RPBE on rescaled r2SCAN geometries predicts that (111) cleavage with H occupying interstitial sites on the fracture plane in Ir [Fm-3m, cubic] (Γ_H = 7.82 nm⁻² (1 per 2 primitive 2D cells), cell charge q = 0, cleaved between atomic planes spaced by 2.22 Å) (remark: not checked against measurements) has a change in rigid work of separation per H atom relative to the pure crystal of -1.23 eV, an ideal cleavage strength (rigid separation, estimated at the opening where the r2SCAN stress peaks) of 26.9 GPa and a relative change in peak traction compared with the pure crystal, estimated at the r2SCAN peak opening of -27.9 %.